Computed values

SiC (P63mc), B on Si's site at the quadruple Shockley stacking fault (4,4) on (0001), 4H polytype, Zhdanov numbers counted towards the Si face, charge -1, relative to its hexagonal site in the bulk on the polar fault's lower-energy side | PBEsol on rescaled r2SCAN geometries (VASP) (remark: not checked against measurements; uncertain by about 0.01 eV from the potential step across the fault) | relative energy of the site in a hexagonally stacked layer 0.9 Å from the fault centre towards the anion-terminated face: 0.131 eV | site energy at 1.6 Å from the fault center toward the cation face (cubic stacking): 0.160 eV | site energy at 4.1 Å from the fault center toward the cation face (cubic stacking): 0.109 eV
Ge (Fd-3m, no. 227), interstitial O at the intrinsic stacking fault on (111), charge q = 0, vs. its ground-state bulk site | r2SCAN (VASP) (remark: not checked against measurements) | segregation energy at a site with 2 germanium neighbours, 0.1 Å from the fault centre: -0.103 eV | segregation energy at a site with 2 germanium neighbours, 1.7 Å from the fault centre: -0.061 eV | segregation energy at a site with 2 germanium neighbours, 3.0 Å from the fault centre: -0.051 eV
GaAs (F-43m, no. 216), Sn on Ga's site at the antiphase boundary on (110), after in-plane sliding from the ideal configuration, defect charge +1, with respect to the same defect in the bulk | PBEsol on rescaled r2SCAN geometries (VASP) (remark: not checked against measurements) | E_site at d = 0.9 Å from the fault center (neighbors: 1 Ga, 3 As): -0.238 eV | segregation energy at a site with 4 arsenic neighbours, 3.0 Å from the fault centre: -0.001 eV